Fe2MoS8W (space group Imm2) by HSE06+D3(BJ) -> net magnetic moment μ 0.3 Bohr magnetons per atom
CuF4Na2 (space group P2_1/c), -1.2% biaxial strain in the (010) plane by DFT-PBEsol -> net magnetic moment μ 0.1 Bohr magnetons per atom
FeNi3Cu4 (space group I4/mmm), at 15 GPa by DFT-r2SCAN -> net magnetic moment μ 0.5 Bohr magnetons per atom
AgNi (space group Pmma), spins alternating (100) planes by DFT-HSE06 -> net magnetic moment μ 0.0 Bohr magnetons per atom
Ba2CoNPt (space group P4/mmm), at 4 GPa by DFT-r2SCAN -> net magnetic moment μ 0.0 Bohr magnetons per atom
Cu7W (space group Fm-3m), on the lattice of WRh7 by DFT-PBEsol (remark: doubtful) -> net magnetic moment μ 0.0 Bohr magnetons per atom
Ni3Se (space group Cmcm), on the lattice of Pd3Se by DFT-PBEsol -> net magnetic moment μ 0.0 Bohr magnetons per atom
AuNi (space group Pm-3m), on the lattice of PdAu by WC+SOC (remark: doubtful) -> net magnetic moment μ 0.2 Bohr magnetons per atom
AgCo3Ru (space group R3m), on the lattice of RuCo3Cu by DFT-PBEsol -> net magnetic moment μ 0.9 Bohr magnetons per atom
CrPt6V (space group P4/mmm), +1.5% biaxial strain in the (001) plane, other dimensions held by DFT-HSE06 -> net magnetic moment μ 0.5 Bohr magnetons per atom
C2MgNiO6 (space group R-3) by DFT (LDA) -> net magnetic moment μ 0.2 Bohr magnetons per atom
NiReSn (space group P-43m), at 10 GPa by MS0 -> net magnetic moment μ 0.1 Bohr magnetons per atom
B2Co2Fe (space group P4/mbm) by DFT-PBEsol -> net magnetic moment μ 0.4 Bohr magnetons per atom
Cs2Ag3FeO4 (space group Ibam) by DFT-r2SCAN -> net magnetic moment μ 0.0 Bohr magnetons per atom
Au2Ge2Np (space group I4/mmm) by DFT (LDA) (remark: not the ground state) -> net magnetic moment μ 0.8 Bohr magnetons per atom
MgPt4Ni2Pd2 (space group Imm2) by r2SCAN+rVV10 -> net magnetic moment μ 0.3 Bohr magnetons per atom